Q: What does r2SCAN with HSE06 band edges give for Hf on Nb's site in Nb2O2(Se2O5)(SeO3)2 [Pc] (site 2a at 0.35 0.49 0.89, in the growth that favours it most)?
A: The E<sub>f</sub>(q = 0, E<sub>F</sub> = E<sub>VBM</sub>) is 1.74 eV and the E<sub>f</sub>(q = -1, E<sub>F</sub> = E<sub>VBM</sub>) is 2.56 eV.

Q: What does r2SCAN+rVV10 give for the 119Sn Mössbauer spectrum of Sn2TeS [R-3m]?
A: The V<sub>zz</sub> at the Sn nucleus is -0.40 ×10²¹ V/m².

Q: What does r2SCAN+U shifted to the HSE06 gap give for monoclinic Sr<sub>3</sub>TiMo<sub>2</sub>O<sub>9</sub> [C2]?
A: The direct absorption coefficient at 589 nm is 25 per μm.

Task: estimate the r2SCAN result for orthorhombic GdOsB<sub>4</sub> [Pbam].
Answer: Os quadrupolar coupling constant C<sub>Q</sub> (absolute value) 155 MHz and highest ν<sub>NQR</sub>(Os) 79.7 MHz

Q: What does r2SCAN+rVV10 give for trigonal SiO<sub>2</sub> (01-11) on top of AgTaF<sub>6</sub> (102)?
A: The work of separation per unit area is 1.20 J/m2 and the interface dipole is -1.18 eV.

Task: estimate the r2SCAN result for SnO(SO4) [C2/c] (at 300 K).
Answer: κ<sub>L</sub> 3.3 W m-1 K-1, isotopically pure lattice thermal conductivity 3.3 W m-1 K-1, κ<sub>lat</sub> (grain size 100 nm) 2.7 W m-1 K-1, phonon thermal diffusivity 1.6 mm²/s and heat-capacity-weighted anharmonic linewidth (% of frequency) 2.9

Q: What does r2SCAN give for cubic CoPt<sub>6</sub>Cu [Fm-3m]?
A: The Co 3d partial density of states at the Fermi level per eV per Co atom is 0.56, the Pt 5d partial density of states at the Fermi level per eV per Pt atom is 0.84 and the Cu 3d partial density of states at the Fermi level per eV per Cu atom is 0.32.

Q: What does HSE06 give for Rb8I3Cl4 [C2/m]?
A: The calculated smallest direct gap is 0.75 eV and the calculated energy gap including spin-orbit interaction is 0.52 eV.

Task: estimate the r2SCAN with spin–orbit coupling result for monoclinic Cr<sub>3</sub>CoAs<sub>4</sub> [P2/m].
Answer: m<sub>orb</sub>(Co) for M ∥ [−0.52 0 1] 0.041 μ_B

Task: estimate the r2SCAN+rVV10 with HSE06 band edges result for F-43m CdS(110) on Pna21 BiInO3(010).
Answer: conduction band lineup (CdS measured from BiInO<sub>3</sub>) -1.08 eV

Q: What does r2SCAN+rVV10 give for trigonal LiTe<sub>3</sub> [P-3c1]?
A: The NN Te–Te separation is 2.86 Å and the Li–Te nearest-neighbor distance is 3.05 Å.

Q: What does r2SCAN give for a neutral ruthenium vacancy (V<sub>Ru</sub>) in double perovskite Sr<sub>2</sub>YRuO<sub>6</sub> (Ru-rich) (remark: ends as Y on Ru's site beside a vacancy of Y)?
A: The ΔE<sub>f</sub> is 9.16 eV.

Task: estimate the r2SCAN with spin–orbit coupling result for Ti2VAu [P4/mmm].
Answer: m<sub>L</sub>(Ti) with spins along the c direction 0.012 μ_B

Task: estimate the r2SCAN+rVV10 result for a neutral samarium vacancy (V<sub>Sm</sub>) in tetragonal Tl<sub>9</sub>SmTe<sub>6</sub> [I4/m] (Sm-rich) (remark: ends as Tl on Sm's site beside a vacancy of Tl).
Answer: ΔE<sub>f</sub> 4.66 eV

Task: estimate the r2SCAN+rVV10 result for Cs2HgGeTe4 [I-42m].
Answer: Hg quadrupolar coupling constant C<sub>Q</sub> (absolute value) 89.6 MHz and highest ν<sub>NQR</sub>(Hg) 44.8 MHz

Task: estimate the r2SCAN result for the 197Au Mössbauer spectrum of monoclinic Sr<sub>8</sub>Au<sub>2</sub>Zn [C2/m].
Answer: gold quadrupole splitting Δ 0.05 mm/s, V<sub>zz</sub> at the Au nucleus 0.43 ×10²¹ V/m² and quadrupole asymmetry parameter for gold 0.06

Task: estimate the r2SCAN result for cubic LaSc<sub>3</sub>Fe [Pm-3m].
Answer: mean spins by Hirshfeld partitioning (Fe) 0.85 μB

Q: What does r2SCAN with HSE06 band edges give for a terbium-for-barium substitution (Tb<sub>Ba</sub>) in orthorhombic BaTiO<sub>3</sub> [Amm2] (in the growth that favours it most) (remark: further charges may be stable; By its imaginary polar vibration the perfect crystal would distort at 0 K, and these numbers are for the undistorted form)?
A: The E<sub>f</sub>(q = 0, E<sub>F</sub> = E<sub>VBM</sub>) is 0.82 eV.

Task: estimate the r2SCAN result for rhombohedral SrLa<sub>2</sub>Ni [R3m].
Answer: spin polarization ratio at the Fermi level 3 %

Task: estimate the r2SCAN result for the 197Au Mössbauer spectrum of orthorhombic Sc<sub>3</sub>Au [Pnma].
Answer: gold quadrupole splitting Δ 0.88 mm/s, V<sub>zz</sub> at the Au nucleus 8.18 ×10²¹ V/m² and quadrupole asymmetry parameter for gold 0.26

Q: What does r2SCAN with HSE06 band edges give for Cr on Si's site in BaSiF6 [R-3m] (in the growth that favours it most)?
A: The E<sub>f</sub>(q = 0, E<sub>F</sub> = E<sub>VBM</sub>) is 0.04 eV.

Task: estimate the r2SCAN result for CrMnRuSi [I-4m2].
Answer: ω<sub>p</sub> 3.60 eV, v<sub>F</sub>,rms 3.89 ×10⁵ m/s, ρλ 16.1 ×10⁻¹⁶ Ω m², plasma frequency along the direction where it is lowest 3.11 eV, maximum plasma frequency 4.43 eV and resistivity × MFP along the best axis 12.0 ×10⁻¹⁶ Ω m²

Q: What does r2SCAN+rVV10 give for the 197Au Mössbauer spectrum of K3Au3Sb2 [R-3m]?
A: The gold quadrupole splitting Δ is -4.19 mm/s, the V<sub>zz</sub> at the Au nucleus is -39.0 ×10²¹ V/m² and the quadrupole asymmetry parameter for gold is 0.27.

Q: What does r2SCAN give for the 197Au Mössbauer spectrum of tetragonal Sc<sub>3</sub>Ni<sub>2</sub>Au [P4/mmm]?
A: The gold quadrupole splitting Δ is -0.76 mm/s, the V<sub>zz</sub> at the Au nucleus is -7.18 ×10²¹ V/m² and the quadrupole asymmetry parameter for gold is 0.00.